[DFT (PBEsol)] ordered PtGe₀.₅Sn₀.₅ (Pmmn): volume = 18 Å^3/atom
[HSE06 hybrid DFT] Na₂YScSe₄ (P2/m): volume = 24 Å^3/atom
[PET-OMat-S (machine-learned potential)] Co₆Pt₂Ni (C2/m): volume = 12 Å^3/atom
[r2SCAN meta-GGA] Sc₃Au₂AlZn₃ (Cm): volume = 18 Å^3/atom
[PET-OMat-S (machine-learned potential)] Hf₂Pd₃Ag (P4mm): volume = 18 Å^3/atom
[r2SCAN meta-GGA] WMoCrC₃ (Amm2): volume = 10 Å^3/atom
[vdW-DF3-opt2] Ta₂Nb₅ (R3̄m): volume = 18 Å^3/atom
[HSE06 hybrid DFT] Sc₂LiAlGa (Pmc2₁): volume = 20 Å^3/atom